First-principles data

DFT-PBEsol run on WZ GaAs, -0.5% (11-20) biaxial strain (remark: doubtful: two programs disagree under PBEsol) finished: isotropic average of the lattice thermal conductivity tensor at room temperature = 33.03 W m-1 K-1, κ_ph ∥ c at room temperature = 33.74 W m-1 K-1, Tr(κ_L)/3 at room temperature with zero isotopic mass variance = 33.60 W m-1 K-1 [expt.: unstrained GaAs (F-43m): thermal conductivity 0.46 W/(cm K) (high resistivity)]
PET-OMat-S (machine-learned potential) run on orthorhombic RbAuS (Cmcm) (remark: doubtful: it relaxed to a cell whose proportions differ from the given one's by over 8%) finished: isotropic average of the lattice thermal conductivity tensor at room temperature = 0.630 W m-1 K-1, Tr(κ_L)/3 at room temperature with zero isotopic mass variance = 0.631 W m-1 K-1
DFT-r2SCAN run on orthorhombic MgZn2S2Te (Imm2), -0.8% [100] uniaxial strain finished: isotropic average of the lattice thermal conductivity tensor at room temperature = 9.311 W m-1 K-1, Tr(κ_L)/3 at room temperature with zero isotopic mass variance = 9.681 W m-1 K-1
PET-OMat-S (machine-learned potential) run on tetragonal NaMgSb (P4/nmm) finished: isotropic average of the lattice thermal conductivity tensor at room temperature = 1.648 W m-1 K-1, in-plane (⊥ c) lattice thermal conductivity at room temperature = 1.891 W m-1 K-1, κ_ph ∥ c at room temperature = 1.162 W m-1 K-1, Tr(κ_L)/3 at room temperature with zero isotopic mass variance = 1.684 W m-1 K-1